Task: estimate the PBE+D3(BJ) result for SnGeSe4 [P-3m1] (2 + 2 superlattice).
Answer: near-Fermi-level density of states (DOS, window half-width ≈ 0.4 eV) 0.248 states/eV per atom

Q: What does PW91 give for SnPtSSeTe2 [P3m1, trigonal] (superlattice with a 1 + 1 repeat)?
A: The near-Fermi-level density of states (DOS, window half-width ≈ 0.4 eV) is 0.400 states/eV per atom.

Task: estimate the MS2 result for Ru2ZnSn [P4/mmm, tetragonal].
Answer: near-Fermi-level density of states (DOS, window half-width ≈ 0.4 eV) 0.971 states/eV per atom

Task: estimate the LDA result for NbMoSe4 [P-6m2, hexagonal].
Answer: near-Fermi-level density of states (DOS, window half-width ≈ 0.4 eV) 0.392 states/eV per atom

Q: What does PBEsol give for Hf2Zr2H7O [Cmm2, orthorhombic] (superlattice with a 1 + 1 repeat) (remark: doubtful)?
A: The near-Fermi-level density of states (DOS, window half-width ≈ 0.4 eV) is 0.290 states/eV per atom.

Q: What does PBE give for InSn [P4/mmm] (1 + 1 superlattice)?
A: The near-Fermi-level density of states (DOS, window half-width ≈ 0.4 eV) is 0.516 states/eV per atom, the Drude ħω_p (rms average over x, y and z) is 9.780 eV, the in-plane Drude plasma frequency is 9.884 eV, the c-axis Drude plasma frequency is 9.570 eV, the directionally averaged resistivity–mean free path product is 7.245 10⁻¹⁶ Ω m² and the ρ0λ within the basal plane is 7.133 10⁻¹⁶ Ω m².

Task: estimate the LDA result for Pt2GeSi [Pmc21, orthorhombic].
Answer: near-Fermi-level density of states (DOS, window half-width ≈ 0.4 eV) 0.260 states/eV per atom

Q: What does PBEsol give for Mg2LiAu [R-3m] (4 + 4 superlattice)?
A: The near-Fermi-level density of states (DOS, window half-width ≈ 0.4 eV) is 0.323 states/eV per atom.

Task: estimate the rSCAN result for CoNiSi4 [P4/mmm, tetragonal] (superlattice with a 1 + 1 repeat).
Answer: near-Fermi-level density of states (DOS, window half-width ≈ 0.4 eV) 0.172 states/eV per atom

Task: estimate the r2SCAN result for MoWN2 [P3m1, trigonal] (superlattice with a 4 + 4 repeat).
Answer: near-Fermi-level density of states (DOS, window half-width ≈ 0.4 eV) 0.345 states/eV per atom

Q: What does PBE give for HfScN2 [P4/mmm] (3 + 3 superlattice)?
A: The near-Fermi-level density of states (DOS, window half-width ≈ 0.4 eV) is 0.204 states/eV per atom, the Voigt–Reuss–Hill shear modulus is 170.2 GPa, the E_VRH is 410.0 GPa, the VRH Poisson's ratio is 0.204, the speed of sound (longitudinal, polycrystalline) is 7.134 km s⁻¹ and the aggregate shear-wave velocity VS is 4.349 km s⁻¹.

Q: What does r²SCAN+SOC give for HfZrH4 [R-3m]?
A: The near-Fermi-level density of states (DOS, window half-width ≈ 0.4 eV) is 0.255 states/eV per atom.

Q: What does PBE give for Ga2SbBi [R3m]?
A: The near-Fermi-level density of states (DOS, window half-width ≈ 0.4 eV) is 0.068 states/eV per atom.

Q: What does r2SCAN give for YAgMg [P63/mmc, hexagonal]?
A: The near-Fermi-level density of states (DOS, window half-width ≈ 0.4 eV) is 0.733 states/eV per atom.

Task: estimate the WC result for Li2Ag3Au3 [P-6m2] (1 + 1 superlattice).
Answer: near-Fermi-level density of states (DOS, window half-width ≈ 0.4 eV) 0.255 states/eV per atom

Q: What does SCAN give for Ti2AlBi [Pmma, orthorhombic]?
A: The near-Fermi-level density of states (DOS, window half-width ≈ 0.4 eV) is 0.738 states/eV per atom.

Task: estimate the r2SCAN result for Fe2NiB3 [Cmcm, orthorhombic] (remark: doubtful: the average over energy may be far from the value at the Fermi level itself, and can even change the other way).
Answer: near-Fermi-level density of states (DOS, window half-width ≈ 0.4 eV) 0.463 states/eV per atom and spin polarization near the Fermi level -22.41 %

Q: What does PBEsol give for Ni7Sn2Si2 [P3m1] (2 + 2 superlattice)?
A: The near-Fermi-level density of states (DOS, window half-width ≈ 0.4 eV) is 0.599 states/eV per atom.

Q: What does PBEsol give for MnCrRhCo [P4/nmm, tetragonal] (superlattice with a 1 + 1 repeat)?
A: The near-Fermi-level density of states (DOS, window half-width ≈ 0.4 eV) is 0.944 states/eV per atom, the spin polarization near the Fermi level is 63.66 % and the largest atomic spin magnetic moment is 3.241 Bohr magnetons.

Q: What does PBE give for MgAu3 [P63/mmc, hexagonal] (remark: doubtful)?
A: The near-Fermi-level density of states (DOS, window half-width ≈ 0.4 eV) is 0.308 states/eV per atom.

Task: estimate the PBEsol result for LiAg2Ge [Fm-3m, cubic].
Answer: near-Fermi-level density of states (DOS, window half-width ≈ 0.4 eV) 0.238 states/eV per atom

Task: estimate the PW91 result for TaVNb2As2P2 [Pmm2, orthorhombic] (superlattice with a 1 + 1 repeat).
Answer: near-Fermi-level density of states (DOS, window half-width ≈ 0.4 eV) 0.317 states/eV per atom

Q: What does LDA give for NbCr2RuN2 [P4mm, tetragonal]?
A: The near-Fermi-level density of states (DOS, window half-width ≈ 0.4 eV) is 0.792 states/eV per atom and the largest atomic spin magnetic moment is 0.000 Bohr magnetons.

Q: What does optB88-vdW give for Pd2CoNiSi4 [P21/m] (2 + 2 superlattice)?
A: The near-Fermi-level density of states (DOS, window half-width ≈ 0.4 eV) is 0.278 states/eV per atom.

Task: estimate the LDA result for TiVO4 [P-421m, tetragonal] (superlattice with a 2 + 2 repeat).
Answer: near-Fermi-level density of states (DOS, window half-width ≈ 0.4 eV) 0.408 states/eV per atom, spin polarization near the Fermi level 74.60 % and largest atomic spin magnetic moment 0.712 Bohr magnetons

Q: What does PBEsol give for Mn3InC [Pm-3m, cubic]?
A: The near-Fermi-level density of states (DOS, window half-width ≈ 0.4 eV) is 0.945 states/eV per atom, the spin polarization near the Fermi level is -29.76 % and the largest atomic spin magnetic moment is 1.472 Bohr magnetons.

Q: What does r2SCAN give for SnPbSi2CGe3 [Pm, monoclinic] (superlattice with a 2 + 2 repeat) (remark: doubtful)?
A: The near-Fermi-level density of states (DOS, window half-width ≈ 0.4 eV) is 0.184 states/eV per atom.

Task: estimate the LDA result for PdPtGeSi [Pmn21, orthorhombic] (superlattice with a 2 + 2 repeat).
Answer: near-Fermi-level density of states (DOS, window half-width ≈ 0.4 eV) 0.259 states/eV per atom

Task: estimate the r2SCAN result for La3Pb [Pm-3m, cubic].
Answer: near-Fermi-level density of states (DOS, window half-width ≈ 0.4 eV) 1.206 states/eV per atom

Q: What does WC give for Ti2TaAlC2 [P63/mmc, hexagonal]?
A: The near-Fermi-level density of states (DOS, window half-width ≈ 0.4 eV) is 0.347 states/eV per atom.

Task: estimate the r2SCAN result for HfZrV4 [Pmma] (2 + 2 superlattice).
Answer: near-Fermi-level density of states (DOS, window half-width ≈ 0.4 eV) 1.755 states/eV per atom

Q: What does r2SCAN give for Ir4NiCu3 [P2, monoclinic]?
A: The near-Fermi-level density of states (DOS, window half-width ≈ 0.4 eV) is 1.054 states/eV per atom.